{"formula": "a-SiO2", "case": "one N2 molecule, site of lowest insertion energy in one supercell, nearest atom of the unperturbed glass 3.4 Å from its center, tightest contact N–O 3.27 Å, thermal motion neglected", "xc": "r²SCAN+rVV10", "remark": "a learned potential made the glass", "highest harmonic frequency of the guest (host atoms fixed) [cm⁻¹]": 2490, "2nd highest harmonic frequency of the guest (host atoms fixed) [cm⁻¹]": 80, "ω_harm of the guest (3rd highest mode, fixed host) [cm⁻¹]": 60, "4th highest harmonic eigenfrequency of the guest with the glass immobilised [cm⁻¹]": 50, "5th highest harmonic eigenfrequency of the guest with the glass immobilised [cm⁻¹]": 40}